| formula | space group | case | theory | remark | result |
|---|---|---|---|---|---|
| monoclinic Rb₄Fe₂O₅ | C2/c | - | r2SCAN+U | - | computed minimum direct band gap 2.95 eV |
| trigonal NaSc₂S₃ | P3̄m1 | (101̄1) face | r²SCAN | - | specific surface energy 0.71 J m-2 |
| Ag2HgGeO4 | Fmm2 | (100) surface | r²SCAN | - | specific surface energy 0.45 J m-2 |
| monoclinic NaMg₂Al₆VSi₆O₁₉(BO₃)₃(OH)₃ | Cm | - | r²SCAN | the magnetic order is undecided | largest atomic magnetic moment 1.42 μ_B; magnetisation μ0M 0.04 T; ferromagnetic stabilization energy relative to the lowest competing magnetic order 0.0 meV per magnetic atom |